DFT results

[PBE] B6Sb (R-3m): frequency of the lowest Γ-point optical mode (negative values denote imaginary frequencies) = 160.8 cm⁻¹, direction-averaged optical dielectric constant = 8.464, orientationally averaged refractive index in the long-wavelength limit = 2.909, extraordinary minus ordinary refractive index = 0.074
[SevenNet-l3i5+D3(BJ) (machine-learned potential)] Zn2HfGeO6 (R3): frequency of the lowest Γ-point optical mode (negative values denote imaginary frequencies) = 85.89 cm⁻¹
[r²SCAN] lithium hexafluoroaurate (LiAuF6) (R-3), -1.6% (0001) biaxial strain: frequency of the lowest Γ-point optical mode (negative values denote imaginary frequencies) = 129.8 cm⁻¹
[PET-OMat-S (machine-learned potential)] Ge5Si2C3 (R3m): frequency of the lowest Γ-point optical mode (negative values denote imaginary frequencies) = 53.79 cm⁻¹
[r²SCAN] CuAu-I ordered InGaAs2 (P-4m2): frequency of the lowest Γ-point optical mode (negative values denote imaginary frequencies) = 63.20 cm⁻¹
[r2SCAN+rVV10] CdCl2-type nickel chloride, -3% (0001) biaxial strain: frequency of the lowest Γ-point optical mode (negative values denote imaginary frequencies) = 181.3 cm⁻¹
[PET-MAD-S 1.6+D3(BJ) (machine-learned potential)] InBNP (P3m1), -2.4% (0001) biaxial strain: frequency of the lowest Γ-point optical mode (negative values denote imaginary frequencies) = 133.1 cm⁻¹
[SevenNet-l3i5 (machine-learned potential)] BiAuSr (P63/mmc), -1% (10-10) biaxial strain: frequency of the lowest Γ-point optical mode (negative values denote imaginary frequencies) = -26.35 cm⁻¹
[PBEsol] ordered Ge0.125Si0.875 (P-43m), -2.25% equibiaxial strain in (001), other strain components zero: frequency of the lowest Γ-point optical mode (negative values denote imaginary frequencies) = 93.40 cm⁻¹
[PBEsol] D019 yttrium trialuminide, -3.6% (0001) biaxial strain: frequency of the lowest Γ-point optical mode (negative values denote imaginary frequencies) = 139.2 cm⁻¹
[PBEsol] InCu2ScO4 (C2/m), ε_[001] = +3%, uniaxial: frequency of the lowest Γ-point optical mode (negative values denote imaginary frequencies) = 67.37 cm⁻¹
[MACE-MPA-0 (machine-learned potential)] orthorhombic barium iodide (Pnma), +3% (001) biaxial strain: frequency of the lowest Γ-point optical mode (negative values denote imaginary frequencies) = 14.15 cm⁻¹
[CHGNet 0.3.0 (machine-learned potential)] L12 AuCu3 (Pm-3m), +1% uniaxial strain along [001]: frequency of the lowest Γ-point optical mode (negative values denote imaginary frequencies) = 84.53 cm⁻¹
[LDA] Ga2Se2Te (R-3m): frequency of the lowest Γ-point optical mode (negative values denote imaginary frequencies) = -30.04 cm⁻¹
[MACE-MPA-0 (machine-learned potential)] L12 Cu3Pt: frequency of the lowest Γ-point optical mode (negative values denote imaginary frequencies) = 126.1 cm⁻¹
[MACE-MPA-0 (machine-learned potential)] MnVTa2 (P2/m): frequency of the lowest Γ-point optical mode (negative values denote imaginary frequencies) = 101.7 cm⁻¹
[vdW-DF-cx] Cu2CN2 (I4/mmm), -1.5% (100) biaxial strain: frequency of the lowest Γ-point optical mode (negative values denote imaginary frequencies) = 61.48 cm⁻¹
[CHGNet 0.3.0 (machine-learned potential)] Te2MoO9 (Cmmm): frequency of the lowest Γ-point optical mode (negative values denote imaginary frequencies) = -177.5 cm⁻¹
[r²SCAN] RuNi (P4/mmm): frequency of the lowest Γ-point optical mode (negative values denote imaginary frequencies) = 183.7 cm⁻¹
[PBE] rock-salt cesium fluoride (Fm-3m), +3% equibiaxial strain in (001), other strain components zero: frequency of the lowest Γ-point optical mode (negative values denote imaginary frequencies) = 71.09 cm⁻¹
[EAM (force field)] CoCu (C2/m): frequency of the lowest Γ-point optical mode (negative values denote imaginary frequencies) = 92.20 cm⁻¹
[AM05] half-Heusler yttrium platinum antimonide: frequency of the lowest Γ-point optical mode (negative values denote imaginary frequencies) = 131.8 cm⁻¹
[revPBE] rock-salt lanthanum arsenide, -3% (001) biaxial strain: frequency of the lowest Γ-point optical mode (negative values denote imaginary frequencies) = 83.63 cm⁻¹
[PBEsol] ordered InP0.2As0.8 (R3m): frequency of the lowest Γ-point optical mode (negative values denote imaginary frequencies) = 31.39 cm⁻¹